Simulation summary

At the DFT-PBEsol level, CsKAuCl [R3m] shows a static permittivity of 6.4.
According to r²SCAN+D3(BJ)-ATM, BeO₂ [Pa3̄, No. 205] (+2% biaxial strain in the (001) plane) has a static permittivity of 19.6.
According to DFT-PBEsol, LiBO2 [I-42d] has a static permittivity of 7.8.
According to DFT-PBEsol, rocksaline MgMoN₂ (+4.5% biaxial strain in the (10-10) plane, other dimensions held) has a static permittivity of 18.5.
According to r²SCAN+D3(BJ), CdGa₂O₄ spinel has a static permittivity of 10.8.
According to DFT (r2SCAN), ordered Cs₀.₂K₀.₈H [C2/m, No. 12] (-0.5% biaxial strain in the (001) plane) has a static permittivity of 8.4.
According to DFT-PBEsol, Na2La4Ta2S11O [P1] has a static permittivity of 28.3.
At the DFT (r2SCAN) level, Ba₃Br₂Cl₄ [Amm2, No. 38] shows a static permittivity of 12.3.
According to DFT-PBEsol, LiTiRhPb [F4̄3m, No. 216] has a static permittivity of 36.0.
According to DFT-PBEsol, NaCu₂VSe₄ [P4̄2m, No. 111] (remark: doubtful) has a static permittivity of 6.8.
At the DFT-PBEsol level, MgBeZn2S4 [R3m] shows a static permittivity of 8.4.
According to DFT-PBEsol, Y₂Se₂Te [P3̄m1, No. 164] has a static permittivity of 19.1.
According to BLYP, YAlF₆ [Fm3̄m, No. 225] has a static permittivity of 5.5.
According to DFT (r2SCAN), Mg₂NbN₃ [Cmcm, No. 63] has a static permittivity of 75.9.
According to DFT (LDA), Be₄SeO₃ [P4̄3m, No. 215] (remark: doubtful) has a static permittivity of 10.8.
At the DFT-PBEsol level, InAl₅P₆ [P3m1, No. 156] shows a static permittivity of 11.0.
At the DFT (r2SCAN) level, RbLiZnO2 [C2/m] shows a static permittivity of 9.6.
According to DFT-PBEsol, ZnAg₂TiS₄ [I4̄, No. 82] has a static permittivity of 12.8.
At the DFT (r2SCAN) level, MgCd₅S₆ [Cm, No. 8] (-2.4% biaxial strain in the (010) plane) shows a static permittivity of 8.3.
At the DFT-PBEsol level, triclinic BiTaO₄ shows a static permittivity of 56.3. As measured, BiTaO4 (phase not stated) has a static permittivity of 43.5 (ceramic, at microwave frequency).
According to DFT-PBEsol, ordered Cs₀.₂₅K₀.₂₅Rb₀.₅LiTe [I4mm, No. 107] (+0.75% biaxial strain in the (001) plane) has a static permittivity of 8.9.
At the DFT (r2SCAN) level, ordered Ba₂Si₀.₅Ge₀.₅S₂Se₂ [Pm, No. 6] shows a static permittivity of 11.6.
At the DFT (r2SCAN) level, NaZnAsO₄ [I4̄, No. 82] (+2% uniaxial strain along [100]) shows a static permittivity of 7.4.
At the DFT (r2SCAN) level, Rb₂CdF₂I₂ [I4/mmm, No. 139] (-0.5% biaxial strain in the (001) plane) shows a static permittivity of 7.2.